| Crystal | Method | Remark | Result |
|---|---|---|---|
| SiF<sub>2</sub>I<sub>2</sub> on Si-terminated tetragonal WSi<sub>2</sub>(112) | rev-vdW-DF2 | - | longest F-Si bond length within the adsorbate 1.60 Å; Si-I bond length within the adsorbate 2.44 Å |
| Rh(211) with adsorbed SiHF<sub>3</sub> | rev-vdW-DF2 | some starts fell apart, so it may be short-lived | longest F-Si bond length within the adsorbate 1.59 Å; Si-H bond length within the adsorbate 1.47 Å |
| adsorbed SiCl<sub>2</sub>F<sub>2</sub> on Si-terminated NbSi<sub>2</sub>(10-12) | rev-vdW-DF2 | - | longest F-Si bond length within the adsorbate 1.59 Å; Si-Cl bond length within the adsorbate 2.02 Å |
| SiHF<sub>3</sub>/NiSi(111) with mixed Ni/Si termination | rev-vdW-DF2 | - | longest F-Si bond length within the adsorbate 1.59 Å; Si-H bond length within the adsorbate 1.47 Å |